First-principles data

| Formula | Symmetry | Case | Functional | Theoretical band gap Eg [eV] | lab value |
|---|---|---|---|---|---|
| CdTeMoO6 | P-421m | -1.2% biaxial strain in the (001) plane | LDA | 2.9 | unstrained CdTeMoO6 (tetragonal, P-421m): band gap = 3.59 eV |
| Sc3Co2Ge3 | Cmcm | -1% biaxial strain in the (001) plane | optB86b-vdW | 0.0 | - |
| Fe2AsCl | - | 2D slab, +1.6% uniaxial strain along a shortest lattice vector, other dimensions held | PBEsol | 0.0 | - |
| rock-salt MgSe | Fm-3m | - | GW (G0W0@PBE) | 3.0 | MgSe (zincblende, F-43m): band gap = 4.0 eV |